[r2SCAN] non-crystalline Ga-Zn oxide of metal composition Ga:Zn = 1:2, O atom (bonded to 1 Ga and 3 Zn; 3.37 Å from the defect) at interstitial H (charge +1; as a hydroxyl; nearest metals Ga at 2.2 Å, Ga at 2.4 Å, Zn at 2.5 Å, Zn at 2.7 Å and Zn at 2.9 Å) (remark: not checked against measurements; a learned potential made the glass; without the cell's charged background, about 0.2 eV higher per unit of positive charge; with the core hole its sign may differ): initial-state oxygen 1s core-electron binding energy minus its mean value in the film without defects = 0.36 eV, initial-state O 1s core-level binding energy shift relative to the same atom in the defect-free structure = 0.09 eV
[PBEsol] diffusion of N along the (20-21)[1-210] symmetric tilt GB in hcp Ru (remark: the same calculation in r2SCAN missed its lab check): N_i migration barrier, [1-210] direction = 0.96 eV, N_i migration barrier, [10-1-4] direction = 2.34 eV